| crystal | space group | case | method | energy relative to the unstrained structure [meV atom⁻¹] | average in-plane stress (σxx + σyy)/2 (tensile > 0) [GPa] |
|---|---|---|---|---|---|
| orthorhombic NiFeGe2 | Pmc21 | -0.75% biaxial strain parallel to (001) | PET-OMat-S (machine-learned potential) | 0.754 | -1.226 |